Calculated properties

[r2SCAN] Sc2TiZnC (P4/mmm): ε_1 at 633 nm = 6.5, dielectric loss factor ε″ at 633 nm wavelength = 16
[r2SCAN] monoclinic SnY4SeS2 (P2/m): ε_1 at 633 nm = 2.3, dielectric loss factor ε″ at 633 nm wavelength = 8.5
[r2SCAN+rVV10] orthorhombic SbSe (Imm2): ε_1 at 633 nm = 12, dielectric loss factor ε″ at 633 nm wavelength = 13
[r2SCAN] V5Cr4Ni (P4/mmm): ε_1 at 633 nm = 14, dielectric loss factor ε″ at 633 nm wavelength = 23
[r2SCAN] tetragonal Pd2CaSi2 (I4/mmm): ε_1 at 633 nm = -10, dielectric loss factor ε″ at 633 nm wavelength = 11
[r2SCAN] hexagonal Ru4NiP3 (P6_3mc): ε_1 at 633 nm = 3.0, dielectric loss factor ε″ at 633 nm wavelength = 17
[r2SCAN] cubic RhMoTiHf (F-43m): ε_1 at 633 nm = 2.7, dielectric loss factor ε″ at 633 nm wavelength = 25
[r2SCAN] NbRe (Pm-3m): ε_1 at 633 nm = -2.5, dielectric loss factor ε″ at 633 nm wavelength = 30
[r2SCAN] hexagonal AlVB4 (P6/mmm): ε_1 at 633 nm = 3.4, dielectric loss factor ε″ at 633 nm wavelength = 22
[r2SCAN] orthorhombic AuRhLa (Pmma): ε_1 at 633 nm = 9.1, dielectric loss factor ε″ at 633 nm wavelength = 25
[r2SCAN] tetragonal GaRhPt2 (P4/mmm): ε_1 at 633 nm = 4.1, dielectric loss factor ε″ at 633 nm wavelength = 25
[r2SCAN+rVV10] tetragonal AgCuBaSb2 (I-4m2): ε_1 at 633 nm = 4.8, dielectric loss factor ε″ at 633 nm wavelength = 16
[r2SCAN] hexagonal GaZnCa (P6_3/mmc): ε_1 at 633 nm = -8.8, dielectric loss factor ε″ at 633 nm wavelength = 21
[r2SCAN] monoclinic Sn2Au2Sr (C2/m): ε_1 at 633 nm = -2.2, dielectric loss factor ε″ at 633 nm wavelength = 15
[r2SCAN] YAu2Ge2 (I4/mmm): ε_1 at 633 nm = 3.0, dielectric loss factor ε″ at 633 nm wavelength = 17
[r2SCAN] tetragonal Ga3In4AuBa2 (P-4m2): ε_1 at 633 nm = -4.6, dielectric loss factor ε″ at 633 nm wavelength = 23
[r2SCAN+rVV10] tetragonal YLa2P2 (P4/mbm): ε_1 at 633 nm = 8.3, dielectric loss factor ε″ at 633 nm wavelength = 6.2
[r2SCAN] orthorhombic In5Pd3Ca (Cmcm): ε_1 at 633 nm = -8.1, dielectric loss factor ε″ at 633 nm wavelength = 14
[r2SCAN] orthorhombic AlZn5Ca2 (Cmcm): ε_1 at 633 nm = -11, dielectric loss factor ε″ at 633 nm wavelength = 14
[r2SCAN] tetragonal Pt4La2LiGe3 (P-4m2): ε_1 at 633 nm = -1.1, dielectric loss factor ε″ at 633 nm wavelength = 13
[r2SCAN] tetragonal Fe3MnV4 (P4/mmm): ε_1 at 633 nm = 4.6, dielectric loss factor ε″ at 633 nm wavelength = 17
[r2SCAN] orthorhombic SnZn5Ni6 (Cmmm): ε_1 at 633 nm = -7.7, dielectric loss factor ε″ at 633 nm wavelength = 13
[r2SCAN] hexagonal Bi3ZnHf5 (P6_3/mcm): ε_1 at 633 nm = -0.78, dielectric loss factor ε″ at 633 nm wavelength = 23
[r2SCAN] MgNbRu2 (Fm-3m): ε_1 at 633 nm = 13, dielectric loss factor ε″ at 633 nm wavelength = 29